First-principles data

r²SCAN gives ZnGa2S4 in P-42m a shear modulus μ of 35 GPa and a modulus of elasticity of 87 GPa. r²SCAN predicts that Rb2HgO2 in I4/mmm has a shear modulus μ of 13 GPa and a modulus of elasticity of 33 GPa. r²SCAN gives Ca2As2O7 in Imma a shear modulus μ of 119 GPa and a modulus of elasticity of 291 GPa. r2SCAN+rVV10 predicts that Ba2Zn4Mn2As2Te5 in I-4m2 has a shear modulus μ of 21 GPa and a modulus of elasticity of 54 GPa. r²SCAN gives MnRhCuAl2 in I4mm a shear modulus μ of 71 GPa and a modulus of elasticity of 183 GPa. r²SCAN predicts that SrCuSF in P4/nmm has a shear modulus μ of 37 GPa and a modulus of elasticity of 95 GPa. r²SCAN gives Na2NiCoO4 in P2/m a shear modulus μ of 69 GPa and a modulus of elasticity of 179 GPa. r²SCAN gives full-Heusler Co2ZrSi a shear modulus μ of 83 GPa and a modulus of elasticity of 218 GPa.